First-principles data

Calculations on the aqueous cleavage of the Si-N bond of Si(SiH3)2(NH2)-NHSiH3 (a cluster model of silicon-rich nitride) by HF with H3O⁺ (3 further explicit waters, etchant at 1 mol/L, its parts already together, associative path) with ωB97M-V/SMD//B3LYP-D4 (remark: this method missed its lab check; probably overstates the barrier, as another protonated group would leave first; rough, as its top isn't a saddle; ωB97M-V's Si-N barriers are far below those from measured etch rates) yield a gas-phase electronic energy term in the Gibbs free energy barrier ΔG‡ at 25 °C of 38.6 kJ mol⁻¹, an implicit-solvent correction to the activation free energy at 25 °C of -4.2 kJ mol⁻¹, a zero-point component ΔE_ZPE of the Gibbs activation energy at 25 °C of -10.3 kJ mol⁻¹, a thermal enthalpy part of the Gibbs energy barrier at 25 °C of 1.7 kJ mol⁻¹ and an entropic component of the activation free energy (−TΔS, 25 °C) of -4.5 kJ mol⁻¹. Calculations on the reaction Ni(CH3NC(CH3)NCH2)* → Ni* + CH3NC(CH3)NCH2* on Al-terminated Ni2Al3(10-11) with harmonic transition-state theory on optB88-vdW//rev-vdW-DF2 (remark: the same calculation in rev-vdW-DF2 missed its lab check on barriers; the saddle has no imaginary mode on a rigid slab) yield a log10 of the forward rate coefficient in s⁻¹ at 200 °C of 5.5, a log10 of the forward rate coefficient in s⁻¹ at 300 °C of 6.7 and a log10 of the forward rate coefficient in s⁻¹ at 400 °C of 7.6. Calculations on the second transition state for breaking the Si-N bond between Si(NHSiH₃)(OH)₂ and NHSiH₃ by HF plus H₃O⁺ in water, in a cluster model of silicon nitride (3 further explicit waters, etchant at 1 mol/L, its parts already together, associative path; at this point: H transfer) with B3LYP-D4/C-PCM yield a Si-N bond distance (bond to the leaving group) of 1.969 angstrom and an imaginary frequency magnitude of 889 cm-1. Calculations on a Ga atom (bonded to 3 N at 1.96 to 1.97 Å and 1 Ga at 2.85 Å; 1.9 Å from the defect's centre; 3.7 Å into the GaN from the interface) at an N vacancy (charge 0; spin moment 1 μB; 4.4 Å into the GaN from the interface) in a stack of SiO₂ layer on the (11̄00) surface of GaN with HSE06 (remark: one small model of the interface) yield a ground-state IAO charge of Ga of 0.60 e. With r²SCAN, we obtain for Zn on Mo's site in MoN (Pnma) a q_Bader(Zn) of 1.16 e, a local magnetic moment on Zn of 0 Bohr magnetons, an Ω_rel of -0.9 Å³, a closest Zn-N contact of 2.15 angstrom and a closest Zn-Mo contact of 2.76 angstrom. With HSE06, we obtain for a Si dangling bond (backed by three Si, a centre of the Pb family) with added H near the interface of SiO₂/Si(001) interface (model 2) (at a depth of 1.3 Å in the Si from interface 2) (remark: one site in one model; a lower structure may be missing; this method missed its lab check) a dissociation energy for release of a free H atom, defect charge q = 0 in both initial and final states of 3.40 eV, an E_bind (isolated H atom reference, EF = E_VBM(Si), > 0 if bound) of 3.40 eV, a binding energy relative to an isolated H atom with the Fermi level at Si midgap (positive = bound) of 3.40 eV and a binding energy Eb with respect to a free H atom (EF at the Si CBM, Eb > 0 if bound) of 2.99 eV. Calculations on an In atom (bonded to 5 O; to 6 O without the defect; 2.53 Å from the defect) at an O vacancy (charge 0; the missing O was bonded to 1 In and 3 Zn; nearest metals Zn at 1.5 Å, Zn at 2.0 Å, Zn at 2.4 Å, In at 2.5 Å and Zn at 3.1 Å) in amorphous oxide of In and Zn in the atomic ratio 1:5 with r²SCAN (remark: not checked against measurements; a learned potential made the glass; with the core hole its sign may differ) yield an initial-state indium 1s core-electron binding energy minus its mean value in the film without defects of 0.12 eV and an initial-state ΔBE(In 1s) vs. the same atom without the defect of 0.23 eV. Calculations on ZrO₂ + 12.5 at.% Y (cation basis), orthorhombic Pbca, antipolar, with 3.12% of O sites empty to balance the dopant charge (εxx = εyy = 0% referred to the polar phase's (111) plane, this phase's own lowest-energy orientation, one SQS realization, Zr₂₈Y₄O₆₂) with PBEsol (remark: not checked against measurements; a more distorted form of the stress-free polar phase is lower) yield a ΔE vs. polar Pca21 film of -16.4 meV per formula unit. Calculations on Cl diffusion along the Σ3 (112)[1-10] symmetric tilt grain boundary in fcc Rh with PBEsol (remark: the same calculation in r2SCAN missed its lab check; may depend on the cell's width) yield a Cl interstitial(cy) migration barrier along [111̄] of 2.52 eV. With RPBE//rev-vdW-DF2, we obtain for the reaction MoO2(acac)2* → MoO2(acac)* + acac* on Mo(110) precovered with 9.1 NH per nm² (1.75 nm² cell, acac: acetylacetonate) (remark: the layer has a lower arrangement that the search missed; the barrier may be too high, as the path starts above the reactants' lowest state; the layer rearranges into a higher form than its reference, and a lower one may exist; only an estimate, as no saddle converged) a ΔEa,app (covered − clean), with gas-phase reference states of 3.85 eV. Calculations on the aqueous equilibrium [Pb(SO4)(H2O)3] + SO4²⁻ ⇌ [Pb(SO4)2(H2O)3]²⁻ (ligand, in any protonation state: sulfate) with DLPNO-CCSD(T)/CBS//B3LYP-D4 plus ωB97M-V/SMD solvation with no outer waters (remark: the same calculation in ωB97M-V/SMD missed its lab check; the method's mean absolute error on like measurements is 9.5 log units) yield a log₁₀ K_bind (25 °C) of 5.0. With r²SCAN, we obtain for a cadmium substitutional on carbon in dimolybdenum carbide (Pbcn, #60) (Δμi ≤ 0 and vacancy E_f ≥ 0 as the only bounds on the rich limits, no limits from other compounds) (remark: not checked against measurements) a solution energy of Cd under Mo-rich conditions, relative to bulk Cd of 7.34 eV and a solution energy of Cd under C-rich conditions, relative to bulk Cd of 7.85 eV. Calculations on one Mg adatom at the A step of Cu(111), the step with a square microfacet with transition-state theory on RPBE with r2SCAN+rVV10's prefactor (remark: the same calculation in r2SCAN+rVV10 missed its lab check on barriers; the prefactor is assumed, and may be tenfold off) yield a push-out rate per path for descending the step at 25 °C of 140000 s⁻¹, a push-out rate per path for descending the step at 100 °C of 3.8e+06 s⁻¹, a push-out rate per path for descending the step at 250 °C of 1.6e+08 s⁻¹ and a push-out rate per path for descending the step at 400 °C of 1.3e+09 s⁻¹. With HSE06, we obtain for magnesium on the gallium site near the interface of a-Al₂O₃ on a-InGaZnO₄ (d = 0.2 Å from interface 2 into a-InGaZnO₄, local coordination 5 × O) (remark: one site in one model; a metastable level; this method missed its lab check) a defect level (0/-1) above EV of a-InGaZnO₄ of 1.61 eV, a CTL (0/-1) depth below the a-InGaZnO₄ CBM of 1.02 eV, a defect level (0/-1) above EV of a-Al₂O₃ of 1.48 eV and a CTL (0/-1) depth below the a-Al₂O₃ CBM of 3.96 eV. Calculations on the gas-phase ligand exchange MoO2I2 + SiCl4 → MoO2ClI + SiCl3I with ωB97X-D3(BJ) yield an entropy of activation at 298 K and 1 bar (singlet pathway, from separated reactants) of -174.5 J/(mol K) and a vibrational zero-point component of Δ‡H on the singlet PES referenced to the separated reactants of 1.2 kJ mol⁻¹. With RPBE//r2SCAN+rVV10, we obtain for the reaction Sb (adatom) + P (top layer) → Sb (top layer) + P (adatom) (an adatom's exchange into the top layer) on adsorbate-free InP(110) (lateral cell area of 1.47 nm²) (remark: not checked against measurements) a reaction energy (ΔE_rxn) of 0.58 eV.